[r²SCAN+rVV10 + harmonic transition-state theory on rescaled r²SCAN geometries and vibrations] NiAl (Pm-3m), Br migration by the interstitial mechanism (remark: not checked against measurements; the small cell strains the interstitial, raising its energy; the small cell strains the saddle, raising its energy; most of the impurity would be trapped at vacancies, so a measured diffusivity would be lower): log10 of the diffusivity in m²/s (100 °C) = -12.2, log10 of the diffusivity in m²/s (400 °C) = -10.0, log10 of the diffusivity in m²/s (800 °C) = -8.9, activation energy of diffusion (Arrhenius slope at 400 °C) = 0.38 eV, log10 of the diffusion prefactor D0 in m²/s (400 °C) = -7.2
[r²SCAN + harmonic transition-state theory] iridium(IV) oxide (P42/mnm), F_i diffusion, parallel to [001], where diffusion is fastest (remark: not checked against measurements; most of the impurity would be trapped at vacancies, so a measured diffusivity would be lower): log10 of the diffusivity in m²/s (100 °C) = -11.1, log10 of the diffusivity in m²/s (400 °C) = -8.9, log10 of the diffusivity in m²/s (800 °C) = -7.9, activation energy of diffusion (Arrhenius slope at 400 °C) = 0.37 eV, log10 of the diffusion prefactor D0 in m²/s (400 °C) = -6.2